At the PBE0-D3(BJ)//ωB97X-D3(BJ) level, the gas-phase dissociative electron attachment e⁻ + RuH(PF3)4 → Ru(PF3)4 + H⁻ (remark: not checked against measurements) shows a 0 K thermochemical limit for the reaction of 2.15 eV. At the CCSD(T)//ωB97X-D3(BJ) level, the gas-phase dissociative electron attachment e⁻ + WHCl → WH + Cl⁻ (remark: not checked against measurements) shows a 0 K thermochemical limit for the reaction of 0.78 eV. According to CCSD(T)//ωB97X-D3(BJ), the gas-phase dissociative ionization e⁻ + BH3(SMe2) → BH2(SMe2)⁺ + H + 2 e⁻ (remark: not checked against measurements) has a 0 K thermochemical limit for the reaction of 9.88 eV. At the PBE0-D3(BJ)//ωB97X-D3(BJ) level, the gas-phase dissociative electron attachment e⁻ + tBuCl → tBu + Cl⁻ (parent molecule: tert-butyl chloride) (remark: not checked against measurements) shows a 0 K thermochemical limit for the reaction of -0.06 eV. At the ωB97M-V//ωB97X-D3(BJ) level, the gas-phase EI fragmentation pathway CF$_{2}$Br + e⁻ → CFBr + F⁺ + 2e⁻ (remark: not checked against measurements) shows a 0 K thermochemical limit for the reaction of 21.42 eV. At the B2GP-PLYP-D3(BJ)//ωB97X-D3(BJ) level, the gas-phase dissociative electron attachment e⁻ + SiH3(OEt) → SiH2(OEt) + H⁻ (remark: not checked against measurements) shows a 0 K thermochemical limit for the reaction of 3.33 eV. According to B2GP-PLYP-D3(BJ)//ωB97X-D3(BJ), the gas-phase dissociative electron attachment e⁻ + WF5(NEt2) → WF5 + NEt2⁻ (remark: not checked against measurements) has a 0 K thermochemical limit for the reaction of 2.73 eV. According to B2GP-PLYP-D3(BJ)//ωB97X-D3(BJ), F⁻ formation from gaseous SiFClI by electron-induced ion-pair dissociation, leaving SiClI⁺ (remark: not checked against measurements) has a 0 K thermochemical limit for the reaction of 10.31 eV. According to ωB97M-V//ωB97X-D3(BJ), the gas-phase dissociative electron attachment e⁻ + GeH3Et → GeH2Et + H⁻ (remark: not checked against measurements) has a 0 K thermochemical limit for the reaction of 2.80 eV. At the r2SCAN-D4//ωB97X-D3(BJ) level, the gas-phase DEA channel In(SH)$_{3}$ + e⁻ → In(SH)$_{2}$ + SH⁻ (remark: not checked against measurements) shows a 0 K thermochemical limit for the reaction of 0.73 eV. At the B2GP-PLYP-D3(BJ)//ωB97X-D3(BJ) level, the gas-phase ion-pair formation e⁻ + i-C3F7I → CF3CFICF2⁺ + F⁻ + e⁻ (parent molecule: heptafluoro-2-iodopropane) (remark: not checked against measurements) shows a 0 K thermochemical limit for the reaction of 10.06 eV. At the ωB97M-V//ωB97X-D3(BJ) level, the gas-phase dissociative electron attachment e⁻ + Si(OEt)2 → Si(OEt) + OEt⁻ (remark: not checked against measurements) shows a 0 K thermochemical limit for the reaction of 3.22 eV. According to CCSD(T)//ωB97X-D3(BJ), the electron-induced breakup of a free SnOI$_{2}$ molecule into structurally rearranged SnI$_{2}$⁺, a neutral oxygen atom and 2 outgoing electrons (remark: not checked against measurements) has a 0 K thermochemical limit for the reaction of 11.43 eV. At the CCSD(T)//ωB97X-D3(BJ) level, dissociative electron attachment to gas-phase OsS yielding S⁻ and Os (remark: not checked against measurements; includes a large, rough spin-orbit shift) shows a 0 K thermochemical limit for the reaction of 1.87 eV. According to CCSD(T)//ωB97X-D3(BJ), the gas-phase dissociative ionization e⁻ + AlBr2 → AlBr + Br⁺ + 2 e⁻ (remark: not checked against measurements) has a 0 K thermochemical limit for the reaction of 13.97 eV. At the PBE0-D3(BJ)//ωB97X-D3(BJ) level, the gas-phase dissociative electron attachment e⁻ + SiF3(OtBu) → SiF3⁻ + OtBu (remark: not checked against measurements) shows a 0 K thermochemical limit for the reaction of 2.94 eV. According to ωB97M-V//ωB97X-D3(BJ), the gas-phase ion-pair formation e⁻ + Ti(C5Me5)(OMe)2 → Ti(C5Me5)(OMe)⁺ + OCH3⁻ + e⁻ (remark: not checked against measurements) has a 0 K thermochemical limit for the reaction of 8.47 eV. At the CCSD(T)//ωB97X-D3(BJ) level, the gas-phase dissociative ionization e⁻ + AlEtCl → AlEt⁺ + Cl + 2 e⁻ (remark: not checked against measurements) shows a 0 K thermochemical limit for the reaction of 11.17 eV. According to CCSD(T)//ωB97X-D3(BJ), the gas-phase dissociative electron attachment e⁻ + ZnCl(O2CH) → Zn(O2CH) + Cl⁻ (remark: not checked against measurements) has a 0 K thermochemical limit for the reaction of 0.96 eV. At the r2SCAN-D4//ωB97X-D3(BJ) level, the gas-phase dissociative electron attachment e⁻ + MoCpF → MoF + Cp⁻ (remark: not checked against measurements) shows a 0 K thermochemical limit for the reaction of 2.06 eV. At the B2GP-PLYP-D3(BJ)//ωB97X-D3(BJ) level, the dissociative (e,2e) ionization of gas-phase MgH(OH) to OH⁺ and neutral MgH (remark: not checked against measurements) shows a 0 K thermochemical limit for the reaction of 17.66 eV. According to ωB97M-V//ωB97X-D3(BJ), e + SeO$_{2}$Cl$_{2}$ → O + SeOCl$_{2}$+ + 2e (dissociative ionization, gas phase) (remark: not checked against measurements) has a 0 K thermochemical limit for the reaction of 12.86 eV. According to B2GP-PLYP-D3(BJ)//ωB97X-D3(BJ), the gas-phase dissociative ionization e⁻ + AlH3(AsH3) → AlH2(AsH3)⁺ + H + 2 e⁻ (remark: not checked against measurements) has a 0 K thermochemical limit for the reaction of 9.38 eV. At the PBE0-D3(BJ)//ωB97X-D3(BJ) level, the gas-phase dissociative ionization e⁻ + Si(OH)2(OMe)2 → Si(OH)2(OMe) + OCH3⁺ (rearranged) + 2 e⁻ (remark: not checked against measurements) shows a 0 K thermochemical limit for the reaction of 12.37 eV. At the PBE0-D3(BJ)//ωB97X-D3(BJ) level, I⁻ formation from gaseous GaI$_{2}$ by electron-induced ion-pair dissociation, leaving GaI⁺ (remark: not checked against measurements) shows a 0 K thermochemical limit for the reaction of 7.25 eV. According to ωB97M-V//ωB97X-D3(BJ), the gas-phase dissociative electron attachment e⁻ + InMe2(O2CH) → InMe2 + O2CH⁻ (remark: not checked against measurements) has a 0 K thermochemical limit for the reaction of 1.24 eV. At the PBE0-D3(BJ)//ωB97X-D3(BJ) level, e + CoF(OH) → F + Co(OH)+ + 2e (dissociative ionization, gas phase) (remark: not checked against measurements) shows a 0 K thermochemical limit for the reaction of 13.21 eV. According to B2GP-PLYP-D3(BJ)//ωB97X-D3(BJ), the gas-phase dissociative ionization e⁻ + GeH2Me → GeH2 + CH3⁺ + 2 e⁻ (remark: not checked against measurements) has a 0 K thermochemical limit for the reaction of 11.93 eV. According to CCSD(T)//ωB97X-D3(BJ), the dissociative (e,2e) ionization of gas-phase AsH(CF$_{3}$) to CF$_{3}$⁺ and neutral AsH (remark: not checked against measurements) has a 0 K thermochemical limit for the reaction of 11.50 eV. According to PBE0-D3(BJ)//ωB97X-D3(BJ), the gas-phase dissociative ionization e⁻ + RuCp(SiH3)(CO) → RuCp(SiH3)⁺ (rearranged) + CO + 2 e⁻ (remark: not checked against measurements) has a 0 K thermochemical limit for the reaction of 9.34 eV. According to r2SCAN-D4//ωB97X-D3(BJ), e + CH$_{2}$FO → O + CH$_{2}$F+ + 2e (dissociative ionization, gas phase) (parent molecule: fluoromethoxy radical) (remark: not checked against measurements) has a 0 K thermochemical limit for the reaction of 13.72 eV. At the B2GP-PLYP-D3(BJ)//ωB97X-D3(BJ) level, e + BH$_{2}$I → H + BHI+ + 2e (dissociative ionization, gas phase) (remark: not checked against measurements) shows a 0 K thermochemical limit for the reaction of 11.57 eV.